Calculated properties

Q: What does r2SCAN ΔSCF give for an O atom (neighbours Ga at 1.88 Å (which has 4 O), In at 2.18 Å (6 O), In at 2.26 Å (5 O), In at 2.29 Å (5 O); 2.72 Å from the defect) at an O vacancy (charge 0; the missing O was bonded to 2 In and 2 Zn; nearest metals Zn at 1.5 Å, Zn at 1.9 Å, In at 1.9 Å, In at 2.4 Å and Ga at 3.5 Å) in amorphous InGaZnO4 (cooled at 270 K/ps) (remark: not checked against measurements; a learned potential made the glass)?
A: The core-electron binding energy shift ΔCEBE of O 1s from the O mean in the defect-free film is 0.08 eV.

Task: estimate the r2SCAN ΔSCF on r2SCAN+rVV10 geometries result for an O atom (in C7H5CoO2; bonded to C; accepting an H bond from O) of reacted CoCp(CO)2 (inserted into a surface Si-O bond) on dehydrated amorphous SiO2 with strained, exposed Si sites and 1.4 free OH/nm² (coverage 0.69 per nm²) (remark: not checked against measurements; one small patch, and a learned potential made the glass; the surface is metastable, as it has a lower form; other products may be lower).
Answer: core-level O 1s binding-energy shift (relative to O bonded to C in gaseous CoCp(CO)2) 0.54 eV, initial-state part of the O 1s shift (relative to O bonded to C in gaseous CoCp(CO)2) 1.29 eV and final-state (screening) part of the O 1s shift (relative to O bonded to C in gaseous CoCp(CO)2) -0.75 eV

Task: estimate the r2SCAN ΔSCF on r2SCAN+rVV10 geometries result for an O atom (bonded to 2 Si of the surface) of reacted RuO4 (split into O2Ru (on Si) and 2 × O (on Si)) on Si(100)-(2×1) with one OH and one H coadsorbed on each dimer in a non-alternating arrangement along the row (coverage 0.85 per nm²) (remark: not checked against measurements; other products may be lower).
Answer: O 1s core-level shift with respect to Ru-bound O in gaseous RuO4 -3.69 eV, O 1s BE shift, initial-state part (reference: O bonded to Ru in gas-phase RuO4) -2.40 eV and final-state contribution to the O 1s core-level shift relative to O bonded to Ru in gas-phase RuO4 -1.29 eV

Task: estimate the PBEsol ΔSCF on r2SCAN+rVV10 geometries result for an O atom (in C5CrO5; bonded to C; one of 3 alike) of reacted Cr(CO)6 (split into C5CrO5 (on Ru) and CO (on Ru)) on 0.25 ML O(hcp)/Ru(0001)-(2×2) (coverage 0.99 per nm²) (remark: not checked against measurements; other products may be lower).
Answer: BE(O 1s) + Φ(adsorbate-free surface) − BE(O 1s, O bonded to C in Cr(CO)6 gas) -2.23 eV

Task: estimate the HSE06 ΔSCF on r2SCAN geometries result for an O atom (neighbours In at 2.09 Å (which has 4 O), In at 2.18 Å (5 O), In at 2.21 Å (6 O), In at 2.26 Å (5 O); 2.44 Å from the defect) at an O vacancy holding one H (charge +1; as H on metal; the missing O was bonded to 4 In; nearest metals In at 2.1 Å, In at 2.2 Å, In at 2.6 Å, In at 3.0 Å and In at 3.5 Å) in amorphous In-Zn-O with In:Zn = 2:1 (remark: not checked against measurements; a learned potential made the glass; without the cell's charged background, about 0.2 eV higher per unit of positive charge).
Answer: core-electron binding energy shift ΔCEBE of O 1s from the O mean in the defect-free film 0.62 eV

Q: What does HSE06 ΔSCF on r2SCAN geometries give for an O atom (of a hydroxyl; neighbours In at 2.11 Å (which has 5 O), In at 2.15 Å (5 O); H at 0.990 Å; 0.99 Å from the defect) at interstitial H (charge +1; as a hydroxyl; nearest metals In at 2.6 Å, In at 2.6 Å, In at 2.7 Å, In at 3.2 Å and In at 3.5 Å) in non-crystalline In–Ga–Zn oxide with [In]:[Ga]:[Zn] = 4:1:1 (remark: a learned potential made the glass; the structure isn't a minimum in HSE06; without the cell's charged background, about 0.2 eV higher per unit of positive charge)?
A: The core-electron binding energy shift ΔCEBE of O 1s from the O mean in the defect-free film is 1.09 eV.

Q: What does PBEsol ΔSCF on HSE06 geometries give for an O atom (bonded to 2 Al at 1.80 to 1.88 Å and 1 Zn at 1.90 Å; 2.8 Å from the defect's centre; 0.1 Å into the amorphous InGaZn4O7 from the interface) at C on O's site with added H (charge +4; spin moment 1 μB; 1.6 Å into the amorphous InGaZn4O7 from the interface) in a stack of amorphous Al2O3/amorphous InGaZn4O7 heterostructure (remark: atoms' shifts narrowly missed their lab check; one small model of the interface; the mean of any spin-split line; includes a wider rearrangement of the stack; a lower structure may be missing)?
A: The O 1s chemical shift from the average binding energy in the bulk-like region of the amorphous InGaZn4O7 in the absence of the defect is 0.80 eV.

Task: estimate the HSE06 ΔSCF result for an O atom (bonded to 1 H at 0.97 Å, 1 Al at 1.94 Å and 1 Ga at 1.95 Å; bonded to the added H; 0.8 Å into the amorphous InGaZnO4 from the interface) at a Ga vacancy with added 2 H (charge +1; 2.0 Å into the amorphous InGaZnO4 from the interface) in a stack of amorphous Al2O3 on amorphous InGaZnO4 (remark: atoms' shifts narrowly missed their lab check; one small model of the interface; includes a wider rearrangement of the stack; a lower structure may be missing).
Answer: O 1s CLS vs. the same atom with the defect absent 1.70 eV